## Pt8Ti (space group I4/mmm, tetragonal), -0.5% uniaxial strain along [001]
r2SCAN results
density of states within about 0.2 eV of the Fermi energy: 0.891 states/eV per atom
strain energy: 0.192 meV per atom
longitudinal stress in uniaxial tension (+) or compression (−): -0.809 GPa

## Fe4ReV (space group F-43m, cubic), -1% biaxial strain in the (001) plane
r2SCAN results
density of states within about 0.2 eV of the Fermi energy: 1.021 states/eV per atom
near-EF spin polarization: -3.82 %
maximum local spin moment: 2.605 Bohr magnetons

## OS3W6 (space group Amm2, orthorhombic)
rev-vdW-DF2 results
density of states within about 0.2 eV of the Fermi energy: 0.737 states/eV per atom

## O6Ti2W (space group C2, monoclinic)
MN15-L results
density of states within about 0.2 eV of the Fermi energy: 0.172 states/eV per atom
near-EF spin polarization: 94.48 %
maximum local spin moment: 1.015 Bohr magnetons